Calculated properties

Task: estimate the DFT-r2SCAN result for CdTiCl6 (R-3).
Answer: median photon energy of the optical transitions 5.375 eV

Task: estimate the G0W0+BSE result for monoclinic GaBr2 (C2/m, monoclinic) (at 3 GPa).
Answer: median photon energy of the optical transitions 7.461 eV

Task: estimate the DFT-r2SCAN result for MgPb3Se3Te (Pmm2).
Answer: median photon energy of the optical transitions 3.002 eV

Q: What does DFT-r2SCAN give for monoclinic Al3BNP3 (Cm, monoclinic) (+2% biaxial strain in the (010) plane)?
A: The median photon energy of the optical transitions is 5.264 eV, the energy relative to the unstrained structure is 9.754 meV atom⁻¹ and the mean in-plane stress (negative in compression) is 4.924 GPa.

Task: estimate the HSE06+BSE result for monoclinic Cs4BiAsO5 (Cm, monoclinic) (on the lattice of Cs4BiSbO5).
Answer: median photon energy of the optical transitions 7.212 eV

Task: estimate the rev-vdW-DF2 result for rhombohedral Lu2S3 (R-3m, rhombohedral) (on the lattice of Sc2S3).
Answer: median photon energy of the optical transitions 5.020 eV

Task: estimate the SCAN+rVV10 result for rhombohedral Nb2Os3Sn2 (R3m, rhombohedral) (-3% uniaxial strain along [0001]).
Answer: median photon energy of the optical transitions 2.963 eV, energy relative to the unstrained structure 15.75 meV atom⁻¹ and uniaxial stress σ (positive in tension) -9.786 GPa

Q: What does DFT (LDA) give for tetragonal SrCaSe4 (P4/nbm, tetragonal)?
A: The median photon energy of the optical transitions is 4.035 eV.

Q: What does DFT-r2SCAN give for triclinic Ag2InAlSSe3 (P1, triclinic)?
A: The median photon energy of the optical transitions is 5.367 eV.

Task: estimate the TASK result for O3-NaScO2 (R-3m, rhombohedral) (+4.5% shear strain between [0001] and [1-100]).
Answer: median photon energy of the optical transitions 9.521 eV

Q: What does DFT-r2SCAN give for triclinic Ir8Te5S7 (P1, triclinic) (+2.4% biaxial strain in the (001) plane)?
A: The median photon energy of the optical transitions is 2.102 eV, the energy relative to the unstrained structure is 19.97 meV atom⁻¹ and the mean in-plane stress (negative in compression) is 6.801 GPa.

Q: What does DFT-PBEsol give for BaSiF6 (R-3) (on the lattice of SrSiF6)?
A: The median photon energy of the optical transitions is 16.84 eV.

Task: estimate the DFT-PBEsol result for orthorhombic HfSi3C4 (Amm2, orthorhombic) (Amm2 order).
Answer: median photon energy of the optical transitions 5.207 eV

Task: estimate the DFT (LDA) result for cubic As4GeS8 (F-43m, cubic) (at 4.5 GPa).
Answer: median photon energy of the optical transitions 3.505 eV

Q: What does DFT-r2SCAN give for BaLi4Sb2 (R-3m)?
A: The median photon energy of the optical transitions is 3.711 eV.

Task: estimate the DFT-PBEsol result for LuInC3N6 (R3).
Answer: median photon energy of the optical transitions 6.359 eV and orientationally averaged effective hole mass (harmonic average) 1.481 m₀

Task: estimate the v2-sregTM result for orthorhombic AgAlO2 (Pna2_1, orthorhombic).
Answer: median photon energy of the optical transitions 7.577 eV

Task: estimate the DFT-r2SCAN result for monoclinic Ba2ZrPbO6 (C2/m, monoclinic).
Answer: median photon energy of the optical transitions 7.959 eV

Q: What does rMGGAC give for triclinic C6H12N2O4 (P-1, triclinic)?
A: The median photon energy of the optical transitions is 12.74 eV.

Q: What does HSE06+BSE give for SiCl3 (R-3) (at 1.5 GPa)?
A: The median photon energy of the optical transitions is 9.241 eV.

Task: estimate the TM result for tetragonal MgIn2Se4 (I422, tetragonal) (at 4 GPa).
Answer: median photon energy of the optical transitions 3.950 eV

Task: estimate the Hartree-Fock result for tetragonal CuGa4AlTe8 (P-42m, tetragonal) (+3% uniaxial strain along [001]).
Answer: median photon energy of the optical transitions 10.20 eV

Task: estimate the BEEF-vdW result for rhombohedral CsRbSn2O3 (R-3m, rhombohedral).
Answer: median photon energy of the optical transitions 4.522 eV

Q: What does DFT-r2SCAN give for chalcopyrite ZnSnP2 (-2% biaxial strain in the (001) plane)?
A: The median photon energy of the optical transitions is 4.399 eV, the energy relative to the unstrained structure is 7.039 meV atom⁻¹ and the mean in-plane stress (negative in compression) is -2.510 GPa.